r2SCAN+U run on MnO7P2 [P21/c] finished: formation energy = -2.2 eV/atom
r2SCAN+U run on NaCrHf2F11 [P-1] finished: calculated least direct gap = 2.25 eV, calculated band gap with spin-orbit coupling = 2.25 eV